First-principles data

Formula	Space group	System	Method	Calculated energy gap [eV]	expt.
HgAs2O6	P-31m	start: HSE06	GW (G0W0 from HSE06)	3.60	-
chalcopyrite silver thioaluminate	I-42d	-	B3LYP	3.36	band gap = 3.13 eV (chalcopyrite)